r2SCAN predicts that the (0001) surface plane of TiMo₄ intermetallic (No. 166) (13.6 Å film) has an electronic density of states near the Fermi level (within about 0.2 eV) of 0.622 states/eV per atom.

EAM (force field) gives CoAgCu intermetallic (No. 12) (remark: without LO-TO splitting) a highest-frequency Γ mode without LO–TO splitting of 252 cm-1.